formula  space group  case  theory  energy relative to the unstrained cell [meV/atom]  shear stress [GPa]
monoclinic Mo4Te5S3  #8  under +3% shear between [001] and [010]  r2SCAN+rVV10  3.855  1.793